Crystal	Functional	Remark	Work of separation [J/m²]
film of cubic ScS (100) on orthorhombic Sb₂Se₃ (100)	r2SCAN+rVV10	this method failed a lab check: work of separation	0.725